Computed values

1. excess Be atom dissolved in fluorosilicate glass (SiOF) at 7% F, Fermi level at mid-gap: DD-PBE0 on r2SCAN geometries (remark: not checked against measurements; the glass is a bond-switching model; no lower charge was tried) minimum-energy charge state q 2 e
2. extra Mg atom in borosilicate glass with four B to 15 Si, Fermi level at mid-gap: HSE06 on r2SCAN geometries (remark: not checked against measurements; the glass is a bond-switching model) minimum-energy charge state q 2 e
3. indium(III) phosphide (space group F-43m, no. 216), Be on In's site at the P core of the perfect 60° dislocation, Burgers vector 1/2⟨110⟩, line along ⟨110⟩, glide plane (111), core structure: glide set, with a 5/7 ring and a single period, one defect per 16.7 Å of line: HSE06 on r2SCAN geometries (remark: not checked against measurements) most stable charge state at the dislocation core with the Fermi level 63% of the way up the gap 1 e, equilibrium charge state q in the bulk for E_F = E_VBM + 63% of E_g -1 e
4. interstitially incorporated Rh in amorphous Hf2Si2O5N2, Fermi level at mid-gap: DD-PBE0 on r2SCAN geometries (remark: not checked against measurements; a learned potential made the glass) minimum-energy charge state q 1 e
5. interstitially incorporated Ni in amorphous Hf2Si2O5N2, Fermi level at mid-gap: DD-PBE0 on r2SCAN geometries (remark: not checked against measurements; a learned potential made the glass) minimum-energy charge state q 2 e
6. gallium antimonide (space group F-43m, no. 216), Ga-site Be at the 30° Sb-core Shockley partial, Burgers vector 1/6⟨112⟩, line along ⟨110⟩, glide plane (111), core structure: glide set, with its core atoms paired along the line, one defect per 17.3 Å of line: HSE06 on r2SCAN geometries (remark: not checked against measurements; an electronic state is unsure) equilibrium charge state q at the dislocation core for E_F = E_VBM + E_g/2 -1 e, stable q (bulk site, E_F − E_V = E_g/2) -1 e
7. silicon (space group Fd-3m, no. 227), Cd_Si at a Lomer edge dislocation, Burgers vector 1/2⟨110⟩, line along ⟨110⟩, glide plane (001), core structure: 5/7 ring, one defect per 15.4 Å of line: HSE06 on r2SCAN geometries (remark: not checked against measurements; the crystal between the cell's cores is strongly sheared) equilibrium charge state q at the dislocation core for E_F = E_VBM + E_g/2 -1 e, stable q (bulk site, E_F − E_V = E_g/2) -1 e, core-site defect level (-1/-2) above bulk E_v 0.70 eV, ε(+1/0) − E_VBM in the bulk 0.20 eV, ε(0/-1) − E_VBM in the bulk 0.47 eV, ε(-1/-2) − E_VBM in the bulk 0.83 eV
8. Y interstitial in hydrogenated amorphous silicon (a-Si:H, 10 at.% H), Fermi level at mid-gap: DD-PBE0 on r2SCAN geometries (remark: not checked against measurements; a learned potential made the glass) minimum-energy charge state q 1 e
9. single Co interstitial in amorphous sp² BN, Fermi level at mid-gap: PBEsol on r2SCAN geometries (remark: not checked against measurements; the glass is a bond-switching model; no lower charge was tried; the guest binds to a flaw of the glass in some cells) minimum-energy charge state q -1 e
10. GaAs (space group F-43m), Ge on As's site at the As core of the 90° Shockley partial, Burgers vector 1/6⟨112⟩, line along ⟨110⟩, glide plane (111), core structure: glide set, with the double-period reconstruction, one defect per 16.0 Å of line: HSE06 on r2SCAN geometries (remark: not checked against measurements) equilibrium charge state q at the dislocation core for E_F = E_VBM + E_g/2 -1 e, stable q (bulk site, E_F − E_V = E_g/2) -1 e
11. interstitially incorporated Sn in amorphous Zr2Al2O7, Fermi level at mid-gap: r2SCAN meta-GGA (remark: not checked against measurements; a learned potential made the glass) minimum-energy charge state q 2 e
12. an extra Rh atom in amorphous GeSe, Fermi level at mid-gap: DD-PBE0 on r2SCAN geometries (remark: not checked against measurements; a learned potential made the glass) minimum-energy charge state q 1 e
13. AlN (space group P63mc), Se on N's site at the threading edge (a-type) dislocation, Burgers vector 1/3⟨11-20⟩, line along [0001], glide plane (1-100), core structure: 4 ring, one defect per 10.0 Å of line: HSE06 on r2SCAN geometries (remark: not checked against measurements) equilibrium charge state q at the dislocation core for E_F = E_VBM + E_g/2 1 e, stable q (bulk site, E_F − E_V = E_g/2) 1 e, core-site defect level (+1/0) above bulk E_v 3.31 eV, ε(+1/0) − E_VBM in the bulk 5.23 eV
14. interstitially incorporated Cr in amorphous InGaZnO4, Fermi level at mid-gap: r2SCAN meta-GGA (remark: not checked against measurements; a learned potential made the glass) minimum-energy charge state q 3 e
15. an extra Co atom in amorphous Hf2Si2O5N2, Fermi level at mid-gap: PBEsol on r2SCAN geometries (remark: not checked against measurements; a learned potential made the glass; an electronic state is unsure) minimum-energy charge state q 0.00 e
16. interstitial Ir atom in amorphous hydrogenated silicon carbonitride, a-SiCN:H, containing 21 at.% H, Fermi level at mid-gap: r2SCAN meta-GGA (remark: not checked against measurements; the glass is a bond-switching model; the guest binds to a flaw of the glass in some cells) minimum-energy charge state q 1 e
17. interstitially incorporated Zr in amorphous HfO2, Fermi level at mid-gap: PBEsol on r2SCAN geometries (remark: not checked against measurements; a learned potential made the glass; this method may prefer other sites) minimum-energy charge state q 4 e
18. an extra Ir atom in amorphous LaAlO3, Fermi level at mid-gap: DD-PBE0 on r2SCAN geometries (remark: not checked against measurements; a learned potential made the glass) minimum-energy charge state q 1 e
19. extra Ag atom in amorphous hydrogenated SiC (SiC:H) containing 42% H, Fermi level at mid-gap: r2SCAN meta-GGA (remark: not checked against measurements; the glass is a bond-switching model; no lower charge was tried) minimum-energy charge state q -1 e
20. silicon carbide (space group P63mc, no. 186), Si-site Be impurity at the basal 90° Shockley partial dislocation with C core, 4H polytype, Burgers vector 1/3⟨1-100⟩, line along ⟨11-20⟩, glide plane (0001), core structure: glide set, with the double-period reconstruction, one defect per 12.3 Å of line: HSE06 on r2SCAN geometries (remark: not checked against measurements) equilibrium charge state q at the dislocation core for E_F = E_VBM + E_g/2 -1 e, stable q (bulk site, E_F − E_V = E_g/2) -2 e, core-site defect level (0/-1) above bulk E_v 1.18 eV, core-site defect level (-1/-2) above bulk E_v 2.04 eV, ε(0/-1) − E_VBM in the bulk 0.26 eV, ε(-1/-2) − E_VBM in the bulk 1.12 eV
21. interstitially incorporated Al in amorphous Ge2As3Se5, Fermi level at mid-gap: r2SCAN meta-GGA (remark: not checked against measurements; a learned potential made the glass; the guest binds to a flaw of the glass in some cells) minimum-energy charge state q 1 e
22. an extra Pt atom in amorphous HfO2, Fermi level at mid-gap: PBEsol on r2SCAN geometries (remark: not checked against measurements; a learned potential made the glass) minimum-energy charge state q 0.00 e
23. an extra Rh atom in amorphous Zn2SiO4, Fermi level at mid-gap: r2SCAN meta-GGA (remark: not checked against measurements; a learned potential made the glass) minimum-energy charge state q 1 e
24. interstitially incorporated Ir in amorphous CaMgSi2O6, Fermi level at mid-gap: DD-PBE0 on r2SCAN geometries (remark: not checked against measurements; a learned potential made the glass) minimum-energy charge state q 2 e
25. an extra Rh atom in densified amorphous SiO2, Fermi level at mid-gap: r2SCAN meta-GGA (remark: not checked against measurements; the glass is a bond-switching model) minimum-energy charge state q 1 e
26. an extra Ti atom in amorphous La2O3, Fermi level at mid-gap: r2SCAN+rVV10 on r2SCAN geometries (remark: not checked against measurements; a learned potential made the glass) minimum-energy charge state q 4 e
27. an extra Co atom in amorphous SiOₓ with x = 1.75, Fermi level at mid-gap: r2SCAN meta-GGA (remark: not checked against measurements; the glass is a bond-switching model) minimum-energy charge state q 0.00 e
28. single Co interstitial in a-C:H with 36% H content, Fermi level at mid-gap: HSE06 on r2SCAN geometries (remark: not checked against measurements; the glass is a bond-switching model; charge or spin leaves the guest in some cells) minimum-energy charge state q 0.00 e
29. one Y interstitial in carbon-doped oxide (SiCOH) with one in four bridges being CH2, Fermi level at mid-gap: PBEsol on r2SCAN geometries (remark: not checked against measurements; the glass is a bond-switching model) minimum-energy charge state q 1 e
30. C (space group Fd-3m), Ge on C's site at the Frank partial of interstitial type, Burgers vector 1/3⟨111⟩, line along ⟨110⟩, fault plane (111), core structure: 5/7 ring, with every atom fourfold, one defect per 10.1 Å of line: HSE06 on r2SCAN geometries (remark: not checked against measurements) equilibrium charge state q at the dislocation core for E_F = E_VBM + E_g/2 0.00 e, stable q (bulk site, E_F − E_V = E_g/2) 0.00 e, core-site defect level (0/-1) above bulk E_v 3.78 eV, core-site defect level (-1/-2) above bulk E_v 4.19 eV
31. interstitially incorporated Mo in amorphous SrTiO3, Fermi level at mid-gap: PBEsol on r2SCAN geometries (remark: not checked against measurements; a learned potential made the glass; this method may prefer other sites) minimum-energy charge state q 4 e
32. extra Mg atom in borophosphosilicate glass at a 3:2:14 ratio of B to P to Si, Fermi level at mid-gap: HSE06 on r2SCAN geometries (remark: not checked against measurements; the glass is a bond-switching model; no lower charge was tried) minimum-energy charge state q 2 e